Simulation summary

According to DFT-LDA, the (001) surface of alpha-NaVO3 (C2/c) (11.2 Å film) has an electron affinity χ of 4.34 eV.
According to r2SCAN+D3(BJ), a sheet of CdGeBr6 (R3) (2 layers) has a valence band maximum below the vacuum level of 7.25 eV.
At the SevenNet-l3i5 (machine-learned potential) level, the (11-20) surface of Cd2STe (P3m1) (6.5 Å film) shows a surface formation energy of 0.19 J/m2.
At the GGA-PBEsol level, Ca2Si2As3Br3 (Cm, monoclinic) shows a shortest interatomic distance d_min of 2.297 Å.